(11-20) surface of hexagonal (P-3m1) La2O3, with H2O at Δμ = -1.5 eV (relative to the free molecule, 0 K), most stable termination located | r2SCAN+rVV10 (remark: not checked against measurements) | Γ<sub>H2O</sub>: 4.8 H2O per nm²
(001) surface of β (C2/m) Ga2O3, with H2O at Δμ = -1.0 eV (relative to the free molecule, 0 K), most stable termination located | r2SCAN+rVV10 (remark: not checked against measurements) | Γ<sub>H2O</sub>: 5.4 H2O per nm²